Calculated properties

| Formula | Space group | System | Theory | Remark | Result |
|---|---|---|---|---|---|
| rhombohedral perovskite LaAlO₃ | - | V_{O} center | HSE06 | further charges may be stable | emission bandwidth at 300 K for hole capture by a center of charge +1 0.70 eV |
| SrBi₆O₄(PO₄)₄ | #2 | N_{O} center, 2i Wyckoff site with reduced coordinates (0.32, 0.91, 0.9) | r²SCAN with HSE06 band edges | further charges may be stable | luminescence band width at 300 K for capture of an electron by the defect with charge 0 0.64 eV |
| CdZnSe₂ | #156 | Cr_{Zn} center | r²SCAN+rVV10 with HSE06 band edges | - | luminescence band width at 300 K for capture of an electron by the defect with charge +1 0.29 eV |
| LaY₃O₆ | #5 | V_{O} center, Wyckoff 4c, x = 0.11, y = 0.4, z = 0.7 | r²SCAN with HSE06 band edges | further charges may be stable | emission bandwidth at 300 K for hole capture by a center of charge +1 0.59 eV |
| BaMg₂P₂ | #164 | V_{P} center | r²SCAN+rVV10 with HSE06 band edges | further charges may be stable | luminescence band width at 300 K for capture of an electron by the defect with charge +2 0.35 eV |
| β-Si₃N₄ | - | Oᵢ center | r²SCAN with HSE06 band edges | - | luminescence band width at 300 K for capture of an electron by the defect with charge -1 0.93 eV |
| FeSi₄As₄ | #1 | V_{Fe} center | r²SCAN with HSE06 band edges | - | emission bandwidth at 300 K for hole capture by a center of charge -1 0.21 eV |
| Ba2MgSi2O7 | P-421m | Al on Mg's site | r²SCAN with HSE06 band edges | - | emission bandwidth at 300 K for hole capture by a center of charge 0 0.76 eV |
| CaYCuTeSe₂ | #63 | V_{Te} center | r²SCAN+rVV10 with HSE06 band edges | further charges may be stable | luminescence band width at 300 K for capture of an electron by the defect with charge +2 0.36 eV |
| AgZn₃GaS₅ | #1 | Ni_{Zn} center, Wyck. 1a, frac. coords. 0.01 0.79 0.41 | r²SCAN with HSE06 band edges | further charges may be stable | emission bandwidth at 300 K for hole capture by a center of charge -1 0.26 eV |
| Mg₃TeSe₂ | #9 | F_{Te} center | r²SCAN+rVV10 with HSE06 band edges | - | emission bandwidth at 300 K for hole capture by a center of charge 0 0.61 eV |
| MgCd4S5 | I-4 | Mg vacancy | r²SCAN+rVV10 with HSE06 band edges | - | luminescence band width at 300 K for capture of an electron by the defect with charge -1 0.39 eV |
| rhombohedral BaTiO₃ | - | Cu_{Ti} center | HSE06 | further charges may be stable | emission bandwidth at 300 K for hole capture by a center of charge -3 0.62 eV |
| MgCdZn₂Te₄ | #121 | V_{Zn} center | r²SCAN+rVV10 with HSE06 band edges | further charges may be stable | luminescence band width at 300 K for capture of an electron by the defect with charge -1 0.31 eV |
| B₆P | #166 | N_{P} center | r²SCAN with HSE06 band edges | - | emission bandwidth at 300 K for hole capture by a center of charge -1 0.45 eV |
| Sr₂ZnSi₂O₇ | #113 | Li_{Zn} center | r²SCAN with HSE06 band edges | further charges may be stable | luminescence band width at 300 K for capture of an electron by the defect with charge 0 0.84 eV |
| α-MoO3 | Pnma | Cl on O's site, site 4c at 0.23 0.25 0.03 | HSE06 | further charges may be stable | emission bandwidth at 300 K for hole capture by a center of charge 0 0.60 eV |
| columbite-type MgNb₂O₆ | - | Oᵢ center | r²SCAN with HSE06 band edges | - | luminescence band width at 300 K for capture of an electron by the defect with charge +1 0.74 eV |
| Sr₂InTaO₆ | #14 | Mg_{In} center | r²SCAN with HSE06 band edges | - | luminescence band width at 300 K for capture of an electron by the defect with charge 0 0.68 eV |
| In₃GaP₄ | #215 | P_{In} center | r²SCAN with HSE06 band edges | - | emission bandwidth at 300 K for hole capture by a center of charge +1 0.36 eV |
| Mg₂TiO₄ | #91 | N_{O} center, Wyckoff position 8d at (0.26, 0.48, 0.98) | r²SCAN with HSE06 band edges | further charges may be stable | luminescence band width at 300 K for capture of an electron by the defect with charge 0 0.78 eV |
| NiAs-type BaO | - | Sr_{Ba} center | r²SCAN with HSE06 band edges | - | luminescence band width at 300 K for capture of an electron by the defect with charge +1 0.54 eV |
| orthorhombic GeSe | - | V_{Se} center | r²SCAN+rVV10 with HSE06 band edges | - | luminescence band width at 300 K for capture of an electron by the defect with charge +2 0.33 eV |
| γ-MnP₄ | - | S_{P} center, Wyck. 4a, frac. coords. 0.2 0.25 0.44 | r²SCAN with HSE06 band edges | further charges may be stable | emission bandwidth at 300 K for hole capture by a center of charge 0 0.34 eV |